Crystal  Space group  Case  Method  Specific surface energy [J m-2]
TaON  C2/m  (100) surface  r2SCAN  1.10